Simulation summary

Ga-Zn-O in the amorphous phase (Ga:Zn at. ratio 1:5), Zn atom (bonded to 4 O; to 5 O without the defect; 2.71 Å from the defect) at an O vacancy holding one H (charge +1; as H on metal; the missing O was bonded to 4 Zn; nearest metals Zn at 1.7 Å, Zn at 2.1 Å, Zn at 2.7 Å, Zn at 2.7 Å and Ga at 3.2 Å) / r²SCAN (remark: not checked against measurements; a learned potential made the glass; without the cell's charged background, about 0.2 eV higher per unit of positive charge; with the core hole its sign may differ) / initial-state Zn 1s binding-energy shift (relative to its element's mean in the defect-free film): 0.48 eV / initial-state Zn 1s binding-energy shift (relative to the same atom without the defect): 0.10 eV
non-crystalline In–Ga–Zn oxide with [In]:[Ga]:[Zn] = 1:1:4, Zn atom (bonded to 5 O; 3.32 Å from the defect) at interstitial H (charge +1; as a hydroxyl; nearest metals Zn at 2.3 Å, Ga at 2.4 Å, Ga at 2.7 Å, Zn at 2.8 Å and Zn at 3.2 Å) / r²SCAN (remark: not checked against measurements; a learned potential made the glass; includes a lasting rearrangement of the glass; without the cell's charged background, about 0.2 eV higher per unit of positive charge; with the core hole its sign may differ) / initial-state Zn 1s binding-energy shift (relative to its element's mean in the defect-free film): -0.18 eV / initial-state Zn 1s binding-energy shift (relative to the same atom without the defect): -0.05 eV
non-crystalline In–Ga–Zn oxide with [In]:[Ga]:[Zn] = 5:1:6, Zn atom (bonded to 4 O; 3.50 Å from the defect) at an O vacancy (charge 0; the missing O was bonded to 2 In and 2 Zn; nearest metals Zn at 2.1 Å, In at 2.3 Å, Zn at 2.3 Å, In at 2.5 Å and Zn at 2.9 Å) / r²SCAN (remark: not checked against measurements; a learned potential made the glass; it may ionize in a larger cell; with the core hole its sign may differ) / initial-state Zn 1s binding-energy shift (relative to its element's mean in the defect-free film): 0.19 eV / initial-state Zn 1s binding-energy shift (relative to the same atom without the defect): 0.27 eV
amorphous In-Ga-Zn oxide (In:Ga:Zn = 3:1:2), Zn atom (bonded to 4 O; 3.78 Å from the defect) at an O vacancy holding one H (charge +1; as H on metal; the missing O was bonded to 3 In and 1 Zn; nearest metals Zn at 1.7 Å, In at 2.2 Å, In at 2.5 Å, In at 2.6 Å and In at 3.4 Å) / r²SCAN (remark: not checked against measurements; a learned potential made the glass; includes a lasting rearrangement of the glass; without the cell's charged background, about 0.2 eV higher per unit of positive charge; with the core hole its sign may differ) / initial-state Zn 1s binding-energy shift (relative to its element's mean in the defect-free film): 0.15 eV / initial-state Zn 1s binding-energy shift (relative to the same atom without the defect): 0.14 eV
amorphous In-Ga-Zn oxide (In:Ga:Zn = 1:3:2), Zn atom (bonded to 3 O; to 4 O without the defect; 2.70 Å from the defect) at an O vacancy (charge +2; the missing O was bonded to 2 Ga and 1 Zn; nearest metals Ga at 2.3 Å, Zn at 2.7 Å, Ga at 3.2 Å, Ga at 3.4 Å and Zn at 3.5 Å) / r²SCAN (remark: not checked against measurements; a learned potential made the glass; without the cell's charged background, about 0.2 eV higher per unit of positive charge; with the core hole its sign may differ) / initial-state Zn 1s binding-energy shift (relative to its element's mean in the defect-free film): 0.26 eV / initial-state Zn 1s binding-energy shift (relative to the same atom without the defect): 0.58 eV
amorphous InGaZnO$_{4}$ generated with a cooling rate of 3 K/ps, Zn atom (bonded to 4 O; 3.46 Å from the defect) at an O vacancy (charge +2; the missing O was bonded to 2 In and 1 Zn; nearest metals In at 2.2 Å, Zn at 2.5 Å, Ga at 2.9 Å, In at 3.4 Å and Zn at 3.5 Å) / r²SCAN (remark: not checked against measurements; a learned potential made the glass; without the cell's charged background, about 0.2 eV higher per unit of positive charge; with the core hole its sign may differ) / initial-state Zn 1s binding-energy shift (relative to its element's mean in the defect-free film): 0.70 eV / initial-state Zn 1s binding-energy shift (relative to the same atom without the defect): 0.35 eV
non-crystalline In–Ga–Zn oxide with [In]:[Ga]:[Zn] = 1:1:2, Zn atom (bonded to 4 O; 3.88 Å from the defect) at an O vacancy (charge +2; the missing O was bonded to 1 In and 2 Ga; nearest metals In at 2.2 Å, Ga at 3.0 Å, Ga at 3.0 Å, Zn at 3.1 Å and Ga at 3.4 Å) / r²SCAN (remark: not checked against measurements; a learned potential made the glass; without the cell's charged background, about 0.2 eV higher per unit of positive charge; with the core hole its sign may differ) / initial-state Zn 1s binding-energy shift (relative to its element's mean in the defect-free film): 0.15 eV / initial-state Zn 1s binding-energy shift (relative to the same atom without the defect): 0.02 eV
In-Zn-O in the amorphous phase (In:Zn at. ratio 1:5), Zn atom (bonded to 4 O; 2.42 Å from the defect) at interstitial H (charge -1; as H on metal; nearest metals Zn at 1.6 Å, Zn at 1.9 Å, Zn at 2.4 Å, Zn at 2.4 Å and Zn at 2.9 Å) / r²SCAN (remark: not checked against measurements; a learned potential made the glass; usually not the lowest form at this charge; without the cell's charged background, about 0.2 eV higher per unit of positive charge; with the core hole its sign may differ) / initial-state Zn 1s binding-energy shift (relative to its element's mean in the defect-free film): -0.25 eV / initial-state Zn 1s binding-energy shift (relative to the same atom without the defect): 0.05 eV
non-crystalline In–Ga–Zn oxide with [In]:[Ga]:[Zn] = 1:2:1, Zn atom (bonded to 4 O; to 5 O without the defect; 2.81 Å from the defect) at interstitial H (charge -1; as H on metal; nearest metals Ga at 1.7 Å, In at 2.1 Å, In at 2.4 Å, Zn at 2.8 Å and In at 3.0 Å) / r²SCAN (remark: not checked against measurements; a learned potential made the glass; usually not the lowest form at this charge; includes a lasting rearrangement of the glass; without the cell's charged background, about 0.2 eV higher per unit of positive charge; with the core hole its sign may differ) / initial-state Zn 1s binding-energy shift (relative to its element's mean in the defect-free film): 0.19 eV / initial-state Zn 1s binding-energy shift (relative to the same atom without the defect): 0.33 eV
non-crystalline In–Ga–Zn oxide with [In]:[Ga]:[Zn] = 1:3:6, Zn atom (bonded to 5 O; 3.31 Å from the defect) at interstitial H (charge -1; as a hydroxyl; nearest metals Zn at 2.4 Å, Zn at 2.5 Å, Ga at 2.8 Å, Ga at 2.9 Å and Zn at 2.9 Å) / r²SCAN (remark: not checked against measurements; a learned potential made the glass; it may ionize in a larger cell; metals trap two of the electrons, and in HSE06 such forms are almost never as stable as charge +1; without the cell's charged background, about 0.2 eV higher per unit of positive charge; with the core hole its sign may differ) / initial-state Zn 1s binding-energy shift (relative to its element's mean in the defect-free film): 0.40 eV / initial-state Zn 1s binding-energy shift (relative to the same atom without the defect): 0.15 eV
amorphous In-Ga-Zn oxide (In:Ga:Zn = 2:1:1), Zn atom (bonded to 3 O; to 4 O without the defect; 2.35 Å from the defect) at an O vacancy holding one H (charge -1; as H on metal; the missing O was bonded to 2 In and 2 Zn; nearest metals Zn at 1.5 Å, In at 2.1 Å, In at 2.2 Å, Zn at 2.4 Å and In at 3.4 Å) / r²SCAN (remark: not checked against measurements; a learned potential made the glass; it may ionize in a larger cell; metals trap two of the electrons, and in HSE06 such forms are almost never as stable as charge +1; without the cell's charged background, about 0.2 eV higher per unit of positive charge; with the core hole its sign may differ) / initial-state Zn 1s binding-energy shift (relative to its element's mean in the defect-free film): 1.07 eV / initial-state Zn 1s binding-energy shift (relative to the same atom without the defect): 0.88 eV
amorphous In-Zn oxide (In:Zn = 1:3), Zn atom (bonded to 4 O; 3.73 Å from the defect) at an O vacancy holding one H (charge +1; as H on metal; the missing O was bonded to 1 In and 3 Zn; nearest metals Zn at 1.9 Å, Zn at 1.9 Å, Zn at 2.5 Å, In at 2.7 Å and In at 3.3 Å) / r²SCAN (remark: not checked against measurements; a learned potential made the glass; the structure isn't a minimum in HSE06; without the cell's charged background, about 0.2 eV higher per unit of positive charge; with the core hole its sign may differ) / initial-state Zn 1s binding-energy shift (relative to its element's mean in the defect-free film): -0.22 eV / initial-state Zn 1s binding-energy shift (relative to the same atom without the defect): -0.13 eV
amorphous In-Zn oxide (In:Zn = 2:1), Zn atom (bonded to 4 O; 3.63 Å from the defect) at interstitial H (charge -1; as H on metal; nearest metals In at 1.8 Å, In at 1.9 Å, Zn at 2.9 Å, In at 3.0 Å and Zn at 3.4 Å) / r²SCAN (remark: not checked against measurements; a learned potential made the glass; usually not the lowest form at this charge; without the cell's charged background, about 0.2 eV higher per unit of positive charge; with the core hole its sign may differ) / initial-state Zn 1s binding-energy shift (relative to its element's mean in the defect-free film): 0.10 eV / initial-state Zn 1s binding-energy shift (relative to the same atom without the defect): -0.07 eV
non-crystalline In–Ga–Zn oxide with [In]:[Ga]:[Zn] = 4:2:3, Zn atom (bonded to 5 O; to 4 O without the defect; 2.48 Å from the defect) at interstitial H (charge +1; as a hydroxyl; nearest metals Zn at 2.5 Å, Zn at 2.5 Å, In at 2.5 Å, Ga at 2.8 Å and Ga at 2.8 Å) / r²SCAN (remark: not checked against measurements; a learned potential made the glass; without the cell's charged background, about 0.2 eV higher per unit of positive charge; with the core hole its sign may differ) / initial-state Zn 1s binding-energy shift (relative to its element's mean in the defect-free film): -0.06 eV / initial-state Zn 1s binding-energy shift (relative to the same atom without the defect): 0.13 eV
non-crystalline In–Ga–Zn oxide with [In]:[Ga]:[Zn] = 2:1:2, Zn atom (bonded to 4 O; 3.21 Å from the defect) at interstitial H (charge -1; as H on metal; nearest metals In at 1.9 Å, In at 2.0 Å, Zn at 3.1 Å, Zn at 3.2 Å and In at 3.3 Å) / r²SCAN (remark: not checked against measurements; a learned potential made the glass; the structure isn't a minimum in HSE06; usually not the lowest form at this charge; without the cell's charged background, about 0.2 eV higher per unit of positive charge; with the core hole its sign may differ) / initial-state Zn 1s binding-energy shift (relative to its element's mean in the defect-free film): 0.20 eV / initial-state Zn 1s binding-energy shift (relative to the same atom without the defect): 0.10 eV
amorphous In-Ga-Zn oxide (In:Ga:Zn = 5:1:3), Zn atom (bonded to 5 O; to 4 O without the defect; 3.66 Å from the defect) at an O vacancy holding one H (charge +1; as H on metal; the missing O was bonded to 3 In and 1 Zn; nearest metals Zn at 1.6 Å, In at 2.1 Å, In at 2.6 Å, Zn at 3.0 Å and In at 3.0 Å) / r²SCAN (remark: not checked against measurements; a learned potential made the glass; without the cell's charged background, about 0.2 eV higher per unit of positive charge; with the core hole its sign may differ) / initial-state Zn 1s binding-energy shift (relative to its element's mean in the defect-free film): 0.20 eV / initial-state Zn 1s binding-energy shift (relative to the same atom without the defect): -0.05 eV
In-Zn-O in the amorphous phase (In:Zn at. ratio 1:1), Zn atom (bonded to 4 O; 2.97 Å from the defect) at an O vacancy holding one H (charge -1; as H on metal; the missing O was bonded to 3 In and 1 Zn; nearest metals In at 1.7 Å, In at 2.3 Å, In at 2.5 Å, In at 2.5 Å and Zn at 3.5 Å) / r²SCAN (remark: not checked against measurements; a learned potential made the glass; it may ionize in a larger cell; metals trap two of the electrons, and in HSE06 such forms are almost never as stable as charge +1; without the cell's charged background, about 0.2 eV higher per unit of positive charge; with the core hole its sign may differ) / initial-state Zn 1s binding-energy shift (relative to its element's mean in the defect-free film): -0.20 eV / initial-state Zn 1s binding-energy shift (relative to the same atom without the defect): 0.07 eV